Calculated properties

UOs2 in Fd-3m; DFT-r2SCAN; mass per unit volume: 19.30 g/cm^3; formation energy ΔE_cp relative to the most competing phases: 42 meV/atom; cohesive energy per atom: 7.37 eV/atom; Fermi-level density of states: 1.27 per eV per atom; vs experiment: density = 19.42 g/cm³ (MgCu2 type (C15), 297 K, X-ray powder diffraction)
ZnSc8Ti9N18 in C2/m; DFT-r2SCAN; polarization-dependent reflectance difference (633 nm): 8 points; average interband ε_2 from 800 to 2500 nm: 9.2; spectrally averaged (700–1350 nm) volume-normalised absorption of a small nanosphere in water: 23.4 μm² per μm³; spectrally averaged (400–700 nm) volume-normalised absorption of a small nanosphere in water: 14.0 μm² per μm³
BiPSe3 in R3c; DFT-r2SCAN; mass per unit volume: 5.23 g/cm^3; formation energy ΔE_cp relative to the most competing phases: 100 meV/atom; cohesive energy per atom: 2.83 eV/atom
BaCuAsSe3 in P-3; r2SCAN+rVV10; E_form: -0.84 eV/atom
GeSe in Cmc21; DFT-HSE06; computed band gap: 1.35 eV; vs experiment: GeSe (orthorhombic, Pnma): band gap = 1.16 eV
CaIr2P2 in I4/mmm, (103) surface; DFT-r2SCAN; workfunction: 3.78 eV
RhGa5 (100) surface in I4/mcm; DFT-r2SCAN; surface energy: 0.95 J/m^2
LaAlTeO6 in P312, temperature: 300; Boltzmann equation in r2SCAN; r2SCAN BTE lattice thermal conductivity at 300 K, averaged over x, y and z: 8.30 W/m·K; r2SCAN phonon thermal conductivity κ_ph in the direction of poorest heat conduction at 300 K: 7.30 W/m·K; lattice thermal conductivity anisotropy ratio κ_max/κ_min at 300 K (BTE, r2SCAN): 1.22; mean fractional phonon linewidth at T = 300 K from r²SCAN Boltzmann transport calculations: 1.13 %; wave-like tunneling fraction of the lattice thermal conductivity at 300 K from the Boltzmann transport equation with r2SCAN: 2.22 %
Sr2Ru3O8 in C2/m; DFT-r2SCAN (remark: without LO-TO splitting); ω_max(Γ): 620 cm⁻¹
Cu3BeS4 in I-42m; DFT-r2SCAN; computed band gap: 0.00 eV
Ta13Nb2 (001) surface in P42/mnm; DFT-PBEsol; workfunction: 4.08 eV
SrPdO3 in Pnma; r2SCAN+rVV10; E_form: -1.66 eV/atom
K2Cu3Se3 in C2/m, (20-1) surface; r2SCAN+rVV10; surface energy: 0.32 J/m^2
CaPb4Te5 in I4/m; r2SCAN+rVV10; mass per unit volume: 7.37 g/cm^3; formation energy ΔE_cp relative to the most competing phases: 8 meV/atom; cohesive energy per atom: 3.46 eV/atom
Ni3Ga3Al in R3m; DFT-r2SCAN; E_form: -0.45 eV/atom
CuGaS2 in Pna21; TASK; computed direct–fundamental bandgap difference (TASK): 0.00 eV
ordered Ba0.5Sr1.5ScTaO6 in Pn-3; DFT-r2SCAN; high-frequency dielectric constant ε_∞: 4.36; lowest optical phonon frequency at Γ: 50 cm⁻¹; maximum zone-center phonon frequency with LO-TO splitting: 832 cm⁻¹; average frequency ω_avg of the polar lattice vibrations: 90 cm⁻¹; lowest principal static relative permittivity: 47.6
CaMgAu4 in F-43m; DFT-r2SCAN; cell volume per atom: 20.2 Å^3/atom
Tm8SiP6 in Fm-3m; DFT-r2SCAN (remark: 4f moments left out); net spin moment: 0.00 μB/atom
Ti3O3F6·H2O in Cmm2; r2SCANh; net spin moment: 0.00 μB/atom
TiPt6Sn in P4/mmm, no spin; DFT-r2SCAN; E_form: -0.66 eV/atom
Rb2Mo3O9(TeO3) in P31c; DFT-r2SCAN; shear modulus of elasticity: 21 GPa; tensile modulus: 55 GPa
Cs2K2CuCdSnAs in Pmma; DFT-HSE06; computed band gap: 0.39 eV
SmY2Ta3O12 in C2/c; DFT-r2SCAN; lowest optical phonon frequency at Γ: 83 cm⁻¹; maximum zone-center phonon frequency with LO-TO splitting: 833 cm⁻¹; lowest polar phonon frequency: 153 cm⁻¹; static birefringence Δn(0): 1.89
Cs5BiMo4O16 in C2/c; a symmetry test for polarity (on r2SCAN's structure); ideal switching field: 0 MV/cm
W12O32N in Amm2, wavelength: 555, thickness: 200; r2SCAN, from the optical spectrum; conduction-electron plasma energy: 3.16 eV
InSn2Cl5 (114) surface in I4/mcm; r2SCAN+rVV10; surface energy: 0.21 J/m^2
antifluorite Na2O; DFT-HSE06; computed band gap: 3.50 eV
GaAlAsP in P3m1, temperature: 300; Boltzmann equation in PET-MAD, on a structure that the potential relaxed and DFT didn't; off-diagonal share of the lattice thermal conductivity at 300 K in an MLIP-based BTE calculation: 1.01 %; fractional four-phonon scattering rate Γ_4/Γ_tot of heat-carrying phonons at 300 K from the Boltzmann transport equation (BTE) using an ML interatomic potential: 7.4 %; mean free path above which phonons carry half of the heat at 300 K (Boltzmann transport, machine-learned potential): 117.6 nm; lattice contribution to the a-axis thermal conductivity at 300 K (MLFF + BTE): 36.03 W/m·K; κ_lat along the b axis at 300 K from the phonon Boltzmann equation with a machine-learned potential: 36.03 W/m·K; MLIP-based BTE lattice thermal conductivity along c at 300 K: 16.05 W/m·K
GaH2P3O10·2H2O in P2/c; HSE06+D3; net spin moment: 0.00 μB/atom
MgAl in Pmma; DFT-r2SCAN; B_0: 60 GPa
ScHf3N4 in R-3m; DFT (LDA); net spin moment: 0.00 μB/atom